First-principles data

Calculations on CrCo$_3$S$_4$ in #215 ((001)-plane biaxial strain: -1%) with PET-OMat-S (machine-learned potential) yield an energy relative to the unstrained cell of 1.376 meV/atom and a mean in-plane stress, positive in tension of -1.349 GPa.

Calculations on L12 FePt$_3$ (ε = +1.6% along [111], all other strain components zero) with MEAM (force field) (remark: not the ground state) yield an energy relative to the unstrained cell of 4.124 meV/atom and a uniaxial stress, positive in tension of 5.668 GPa.

With AM05, we obtain for silver aluminum sulfide (AgAlS$_2$) in #156 (ε_[11-20] = +0.5%, uniaxial) an energy relative to the unstrained cell of 0.134 meV/atom and a uniaxial stress, positive in tension of 0.516 GPa.

With CHGNet 0.3.0 (machine-learned potential), we obtain for IrMn$_3$Ag$_2$ in #6 ((001)-plane biaxial strain: -1%) (remark: doubtful) an energy relative to the unstrained cell of 1.169 meV/atom and a mean in-plane stress, positive in tension of -1.225 GPa.

Calculations on Zr$_2$IrRu$_3$ in #166 ((0001)-plane biaxial strain: +1.5%) with PBEsol yield an energy relative to the unstrained cell of 8.330 meV/atom and a mean in-plane stress, positive in tension of 5.816 GPa.

Calculations on In$_2$Ga$_2$P$_3$As in #6 ((001)-plane biaxial strain: +0.75%) with optB88-vdW yield an energy relative to the unstrained cell of 1.124 meV/atom and a mean in-plane stress, positive in tension of 0.946 GPa.

With r2SCAN, we obtain for LiCuZnHfS$_4$ in #16 (ε_[010] = -2%, uniaxial) an energy relative to the unstrained cell of 0.986 meV/atom and a uniaxial stress, positive in tension of -0.738 GPa.

With PET-MAD-S 1.6 (machine-learned potential), we obtain for Sn$_3$Pb$_3$C$_4$Ge$_2$ in #25 (ε_[100] = -2%, uniaxial) an energy relative to the unstrained cell of 2.668 meV/atom and a uniaxial stress, positive in tension of -1.988 GPa.

With HSE06, we obtain for Cu3Au-type Pd$_3$Sn ((001)-plane biaxial strain: -3%) an energy relative to the unstrained cell of 19.99 meV/atom and a mean in-plane stress, positive in tension of -8.064 GPa.

With PET-OMAD-S (machine-learned potential), we obtain for RhPd$_8$ in #139 ((001)-plane biaxial strain: +1.5%) an energy relative to the unstrained cell of 2.464 meV/atom and a mean in-plane stress, positive in tension of 1.787 GPa.

With PET-OMat-S (machine-learned potential), we obtain for In$_3$Al$_3$P$_4$As$_2$ in #156 ((0001)-plane biaxial strain: +2%) an energy relative to the unstrained cell of 8.235 meV/atom and a mean in-plane stress, positive in tension of 2.615 GPa.

With PBEsol, we obtain for In2W3O12 in Pbcn (+3% biaxial strain in the (001) plane) an energy relative to the unstrained cell of 6.522 meV/atom and a mean in-plane stress, positive in tension of 1.963 GPa.